Computed values

formula; system; method; remark; result
Mo(110), with half a layer of O in threefold hollows (2×1); "surface O atom (bonded to 3 Mo, and to Si of the adsorbate; 0.3 Å above the adsorbate-free surface's top heavy atom) beside reacted Si(nPr)Cl3 (split into C3H7Cl2Si (on O) and Cl (on Mo)), coverage 0.89 per nm²"; r2SCAN on r2SCAN+rVV10 geometries; other products may be lower; "initial-state Bader charge of O (no core hole) -1.45 e; Bader charge on O in the core-hole state, including the charge of the hole -0.92 e"
reaction Hf(N(CH3)2)(NH2)* → Hf(N(CH3)2)(NH)* + H* on Hf/N-terminated HfN(100); -; rev-vdW-DF2; "this method puts whole depositions too far uphill; the program warned about an electronic state"; surface reaction energy ΔE, each adsorbate in its own cell -0.25 eV
elementary step Al(CH3CH(CH2)CH3)(Cp)* → Al(Cp)* + CH3CH(CH2)CH3* on the Al/Co termination of CoAl(110); -; rev-vdW-DF2; "this method missed its lab check; the program warned about an electronic state; a much lower path may exist"; E_a from the adsorbed reactant 1.54 eV
*SiH2I2 → *SiH2I + *I on C54-TiSi2(111) (Si-terminated); -; harmonic transition-state theory on optB88-vdW//rev-vdW-DF2; "the same calculation in rev-vdW-DF2 missed its lab check on barriers; a pose with a barely broken bond is lower; it probably has a faster way to split"; "base-10 logarithm of the forward reaction rate constant in s⁻¹ at 200 °C 8.4; base-10 logarithm of the forward reaction rate constant in s⁻¹ at 300 °C 9.2; base-10 logarithm of the forward reaction rate constant in s⁻¹ at 400 °C 9.7"
gas-phase dissociative electron attachment e⁻ + GeMe3(NMe2) → GeMe2(NMe2) + CH3⁻; -; ωB97M-V//ωB97X-D3(BJ); not checked against measurements; E_th (thermochemical, 0 K) 3.24 eV
pristine ruthenium (0001) surface; one impact of a neutral 15 eV Ar atom, normal impact on a slab at 0 K, aimed 0.1 Å away from the topmost Ru, with a top Ru atom 0.10 Å off the incident axis and another Ru, 2.0 Å deep, 1.48 Å off it, signed depth from the topmost host atom, negative outward; r2SCAN molecular dynamics; one trajectory, not a mean; "depth of the incident particle at 68.9 fs -2.77 Å; depth of the incident particle at 82.5 fs -3.41 Å"
AlCl adsorbed on W(110); periodic surface cell of 1.14 square nanometres; rev-vdW-DF2; a forced packing, past saturation; "Φ at 13.2 adsorbates per nm² 4.88 eV; average Bader charge per adsorbate at a coverage of 13.2 nm⁻² 0.55 e"
a-InGaZnO4 model prepared by cooling at 3 K/ps; "O atom (bonded to 2 In, 1 Ga and 1 Zn; 3.19 Å from the defect) at interstitial H (charge +1; as a hydroxyl; nearest metals Zn at 2.3 Å, Ga at 2.4 Å, Zn at 2.4 Å, In at 2.6 Å and Zn at 2.7 Å)"; DFT (r2SCAN); "not checked against measurements; a learned potential made the glass; without the cell's charged background, about 0.2 eV higher per unit of positive charge; with the core hole its sign may differ"; "initial-state O 1s core-level binding energy shift relative to the O average in the defect-free film -0.13 eV; initial-state contribution to the O 1s binding energy shift, referenced to the same atom with no defect present 0.39 eV"
amorphous gallium-zinc oxide (2:1 Ga:Zn); "Ga atom (bonded to 4 O; 2.37 Å from the defect) at an O vacancy holding one H (charge +1; as H on metal; the missing O was bonded to 2 Ga and 2 Zn; nearest metals Ga at 1.8 Å, Zn at 2.1 Å, Ga at 2.4 Å, Zn at 2.6 Å and Ga at 3.4 Å)"; DFT (r2SCAN); "such values missed their lab check; a learned potential made the glass; the sign means little, as η is near 1"; "C_Q(⁷¹Ga) -23.5 MHz; η (EFG) 0.97"
decomposition of adsorbed Co(CO)2(NO) to adsorbed Co(CO)(NO) and adsorbed CO on Co/Si-terminated CoSi(100); -; harmonic transition-state theory on RPBE//rev-vdW-DF2; -; "base-10 logarithm of the forward reaction rate constant in s⁻¹ at 200 °C 12.1; base-10 logarithm of the forward reaction rate constant in s⁻¹ at 300 °C 12.2; base-10 logarithm of the forward reaction rate constant in s⁻¹ at 400 °C 12.3; log10 of the reverse rate coefficient in s⁻¹ per surface site at 300 °C, for unit coverages of the reacting species 7.2"
O at a subsurface interstitial site of the Al/Ni-terminated NiAl(110) surface; O adlayer at 5.7 at./nm² (4 at./cell), most weakly held atom buried at its energetically preferred site no more than 2.15 Å down, rest of the layer still on the surface; rev-vdW-DF2; -; "O local vibrational mode (LVM) frequency, lowest of three, host frozen 345 cm-1; O vibrational frequency (second highest of three modes, frozen lattice) 369 cm-1; O vib. freq. (fixed host, max. of 3 modes) 629 cm-1"
elementary step RhCl3* + Al* → RhCl2* + AlCl* on Rh(111); -; harmonic transition-state theory on rev-vdW-DF2; "this method missed its lab check on barriers; no saddle, as the path falls straight to the products"; "log10 of the forward rate coefficient in s⁻¹ per surface site at 200 °C, for unit coverages of the reactants 12.6; log10 of the forward rate coefficient in s⁻¹ per surface site at 300 °C, for unit coverages of the reactants 12.5; log10 of the forward rate coefficient in s⁻¹ per surface site at 400 °C, for unit coverages of the reactants 12.4"
amorphous indium-gallium oxide (1:1 In:Ga); O atom (neighbours Ga at 1.86 Å (which has 5 O), In at 2.10 Å (5 O), In at 2.17 Å (6 O), Ga at 2.31 Å (5 O)), quenched sample no. 2, free of defects; HSE06 ΔSCF on r2SCAN geometries; "not checked against measurements; a learned potential made the glass"; O 1s core-level binding energy shift relative to the O average in the defect-free film 0.05 eV
the gas-phase ligand exchange MoF6 + SiH2I2 → MoF5I + SiH2FI; -; transition-state theory with Eckart tunneling on ωB97M-V//ωB97X-D3(BJ); not checked against measurements; "log10 of the per-collision reaction probability at 100 °C in the high-pressure limit -19.2; log10 of the per-collision reaction probability at 200 °C in the high-pressure limit -16.3; log10 of the per-collision reaction probability at 300 °C in the high-pressure limit -14.4; log10 of the per-collision reaction probability at 400 °C in the high-pressure limit -13.0"
α-cristobalite SiO2(101) with a surface fluorine density of 4.9 nm⁻²; etch step (*O)3SiF + CF4(g) → (*O)2SiF2 + *OCF3 (CF4 breaking the Si-O back bond), lateral cell size: 1.63 nm²; rev-vdW-DF2//r2SCAN+rVV10; r2SCAN+rVV10 missed its lab check on barriers; "activation energy from the adsorbed state 3.21 eV; E(TS) − E(separated reactants) 3.04 eV; E_a,rev 2.47 eV; effective activation energy E_a,eff (greatest rise from any state to any later state) 3.21 eV"
an isolated pair of neutral Co and Pb atoms; lowest electronic state found, relative to the separate atoms; scalar-relativistic r2SCAN; "not checked against measurements; r2SCAN's free Co atom has a configuration that isn't the lowest in CCSD(T); lacks spin-orbit coupling, which matters here"; "pair potential V(r) at r = 1.6 Å 12.42 eV; pair potential V(r) at r = 1.8 Å 3.347 eV; pair potential V(r) at r = 2 Å -0.427 eV; pair potential V(r) at r = 2.2 Å -1.857 eV"
substitutional Pb at the Σ5(210)[001] symmetric tilt grain boundary in fcc Cu; areal density of 1 Pb per 0.14 nm² of interface, extension normal to the interface at 0 K, in-plane cell vectors frozen, 30-site bicrystal, minimum width 3.6 Å, interfaces 12 Å apart, strain relative to the Pb-free bicrystal length, tensile stress positive; RPBE; -; "normal stress at 18% elongation 6.2 GPa; normal stress at 21% elongation 6.8 GPa"
gaseous VOF2; name: difluorooxovanadium; ωB97X-D3(BJ); -; zero-point vibrational energy 0.196 eV
wurtzite-type ZnO with magnesium on 25% of the cation sites, segregated to every second (0001) plane; unstressed, Zn36Mg12O48 simulation cell, polarization switching of 48 f.u. along the lowest unconstrained path identified; DFT (r2SCAN); not checked against measurements; activation barrier for ferroelectric switching 56.4 meV per formula unit
baddeleyite-type hafnia; complex of a Nb-for-Hf substitution and N in an interstitial position, charge +2, C1 symmetry, local vibrational mode: the only one; PBEsol at r2SCAN's lattice; its lab check passed, but had no case like this; harmonic vibrational wavenumber 898 cm-1
surface-hydroxylated m-ZrO2(-111) (4.5 OH_br/nm²); "surface Zr atom (bonded to 6 O, and to N of the adsorbate; 1.5 Å below the adsorbate-free surface's top heavy atom; one of 2 alike) beside the adsorbed product of the step O-H* + Zr(NMe2)4 → O-Zr(NMe2)3* + HNMe2, θ = 0.75 nm⁻²"; r2SCAN ΔSCF on r2SCAN+rVV10 geometries; "its lab check passed, but had no case like this; the product may have lower forms; less sure for a transition metal in a compound"; "binding energy offset of the zirconium 3d5/2 photoemission peak from the substrate's own peak -0.09 eV; Zr 3d5/2 CLS in the initial-state approximation, relative to the substrate peak -0.07 eV; final-state contribution to the Zr 3d5/2 core-level shift relative to the substrate peak -0.02 eV"
SiH2Cl* dissociation to SiH2* + Cl* on Ni-terminated δ-Ni2Si(100) (cell axes ordered b < a < c); -; harmonic transition-state theory on r2SCAN+rVV10//rev-vdW-DF2; the same calculation in rev-vdW-DF2 missed its lab check on barriers; "base-10 logarithm of the forward reaction rate constant in s⁻¹ at 200 °C 7.7; base-10 logarithm of the forward reaction rate constant in s⁻¹ at 300 °C 8.6; base-10 logarithm of the forward reaction rate constant in s⁻¹ at 400 °C 9.2; log10 of the reverse rate coefficient in s⁻¹ per surface site at 300 °C, for unit coverages of the reacting species 10.3"
α-PbO2-structured TiO2 with 2 Ge replacing Ti for every 8 formula units; one quasi-random realization, no residual stress; DFT (LDA); "the same calculation in r2SCAN+rVV10 missed its lab check; these methods wrongly put other TiO2 phases below rutile; the α-PbO2-type cell's phonons weren't tested"; relative phase energy E − E(rutile) -41.0 meV per formula unit
Al-doped m-Hf0.5Zr0.5O2 (P21/c), 12.5 cat% Al, with 3.12% compensating O vacancies; polar-phase (111) in-plane lattice, ε_∥ = 0%, this phase in its lowest-energy epitaxial orientation, single quasirandom Hf14Zr14Al4O62 supercell; r2SCAN+rVV10; the monoclinic phase is strongly distorted; "volume per cation site 34.40 Å3; mean in-plane stress (tensile positive) 2.5 GPa"
solid Al(C14H22N5)(Me)2 (C14H22N5 has SMILES Cc1cc(C)n(CC[N-]CCn2nc(C)cc2C)n1); molecular crystal in the P21/c structure, primitive cell of 4 formula units; rev-vdW-DF2; "this method missed its lab check on differences between like compounds; this functional's sublimation energies depend on the pseudopotentials"; "electronic sublimation energy (no vibrational corrections) 145.7 kJ/mol; Δ_subH at 298 K (approximated by static Δ_subE − 2RT) 140.7 kJ/mol; E_coh (relative to isolated molecules at the in-crystal geometry) 166.5 kJ/mol; monomer relaxation energy E(optimized) − E(crystal geometry) -20.8 kJ/mol"
wurtzite AlN doped with 45.8% Sc on the cation sites; zero external stress, single Al26Sc22N48 SQS cell, lowest-lying free (unconstrained) switching path found, 48-f.u. cell; r2SCAN+rVV10; the saddle is unconfirmed; "cell volume per cation at the saddle point 22.90 Å3; c/a (TS) 1.282; calculated band gap E_g (at the transition state) 1.69 eV"
a-In–Ga–Zn–O with cation ratio In:Ga:Zn = 3:1:2; "O atom (neighbours Ga at 1.85 Å (which has 4 O), In at 2.08 Å (5 O), In at 2.10 Å (6 O); 2.51 Å from the defect) at interstitial H (charge -1; as H on metal; nearest metals In at 1.8 Å, In at 2.1 Å, Zn at 2.6 Å, Ga at 3.1 Å and In at 3.2 Å)"; HSE06 on r2SCAN geometries; "such values missed their lab check; a learned potential made the glass; usually not the lowest form at this charge"; "C_Q (e²qQ/h) of ¹⁷O 5.31 MHz; η (EFG) 0.17"
electron-induced fragmentation of gas-phase OsBr into Br⁺, a neutral osmium atom and 2 outgoing electrons; -; PBE0-D3(BJ)//ωB97X-D3(BJ); "not checked against measurements; includes a large, rough spin-orbit shift"; E_th (thermochemical, 0 K) 14.94 eV
gas-phase reaction ZnCl(OiPr) → Zn(OiPr) + Cl; -; a collision-limit estimate on r2SCAN-D4//PBE0-D3(BJ); not checked against measurements; "log10 of an upper bound on the high-pressure rate constant in s⁻¹ at 200 °C -31.0; log10 of an upper bound on the high-pressure rate constant in s⁻¹ at 300 °C -22.6; log10 of an upper bound on the high-pressure rate constant in s⁻¹ at 400 °C -16.8"
gaseous tert-butylamine (tBuNH2); "C atom (bonded to 3 H and C; one of 3 alike), isolated molecular species"; r2SCAN on r2SCAN+rVV10 geometries; -; "initial-state Bader charge of C (no core hole) 0.06 e; Bader charge on C in the core-hole state, including the charge of the hole -1.08 e; range (max − min) of C 1s shifts over like atoms in the initial-state approximation 0.07 eV"
Si(100)-(2×1), with one H on each dimer atom; etch step (*Si)2(*SiH)SiH + H2O(g) + H2O(g) → (*Si)2SiH(OH) + *SiH2 + H2O(g) (H2O breaking the Si-Si dimer bond, with a second H2O as the proton's relay), 1.18 nm² cell; r2SCAN+rVV10; -; "ΔE_ZPE for the barrier measured from the adsorbed state -0.01 eV; zero-point energy correction to the transition-state energy, relative to the separated reactants 0.12 eV; ZPE correction to the coadsorption energy of the two reactant molecules before reaction 0.13 eV; zero-point vibrational energy correction to the overall reaction energy, separated reactants to separated products 0.00 eV"
V_O containing one H in amorphous In_2Ga_1Zn_3O_x; -; HSE06 (relaxed in HSE06); "a learned potential made the glass; not checked against measurements; in r2SCAN it would probably ionise first at some sites"; "site-to-site variation (standard deviation) of the lowest single-step migration energy, H moving among metals at charge +1 0.79 eV; standard deviation among sites of the lowest single-hop barrier for hydrogen hopping from a metal to a hydroxyl, charge state +1 0.33 eV"